amorphous InGaZnO4 of low density (5.53 g/cm³), Zn atom (neighbours O at 1.91, 1.97, 1.97 and 2.07 Å; nearest metal In at 2.93 Å; 2.52 Å from the defect) at interstitial H (charge +1; as a hydroxyl; nearest metals Zn at 2.5 Å, Ga at 2.7 Å, In at 2.8 Å, Zn at 2.9 Å and Zn at 3.0 Å) by HSE06 ΔSCF on r²SCAN geometries (remark: not checked against measurements; a learned potential made the glass; without the cell's charged background, about 0.2 eV higher per unit of positive charge) -> Zn 2p core-level shift (CLS) from the mean Zn binding energy in the pristine film 0.40 eV